First-principles data

silanol-terminated SiO₂(101) in the α-cristobalite structure, αOH = 4.9 OH/nm² (single silanols only), reaction O-SiMe3* + MgCp2 → O-Mg(C5H5)* + Si(C5H5)Me3 (inhibitor's displacement; following O-H* + SiMe3(NMe2) → O-SiMe3* + HNMe2; the grafted Si is bonded to one O of the surface), 1.63 nm² supercell
functional: r2SCAN+rVV10
zero-point vibrational energy (ZPVE) correction to the barrier height, measured from the adsorbed state: -0.05 eV
ΔZPE of the transition state relative to the separated reactants: -0.05 eV
zero-point energy correction to the adsorption energy before reaction: -0.01 eV
zero-point correction to ΔE_rxn, from the separated reactants to the separated products: -0.01 eV

Si(111) terminated with one Cl per outermost Si atom, etch step (*Si)SiCl3 → *SiCl + SiCl2(g) (SiCl2 leaving; once the site has reacted with 2 HCl), 1.15 nm² supercell
functional: r2SCAN+rVV10
remark: includes the strain of a crowded layer
ΔZPE of the barrier: -0.04 eV
zero-point energy correction to the reaction energy, products separated: -0.07 eV